LDA predicts that MoS₄Se₂Te₂Zr₃ (P1, triclinic) (remark: doubtful: it includes the strain energy of another functional's geometry) has a formation energy of -1.1 eV/atom.
HSE06 predicts that ordered Cs₀.₂Rb₀.₈I₀.₂Cl₀.₈ (Imm2, orthorhombic) has a mean bond length at the Cl site for 6-fold coordination of 3.429 angstrom.
MACE-MPA-0 (machine-learned potential) gives CoPt₂Al₄ intermetallic (R-3m, rhombohedral) ((0001) biaxial strain, ε = +1.2%) (remark: without LO-TO splitting) an ω_max(Γ) of 322 cm⁻¹.
HSE06 gives S₂Se₂SnW (R3m, rhombohedral) (remark: doubtful) a calculated direct gap Eg,dir of 1.617 eV.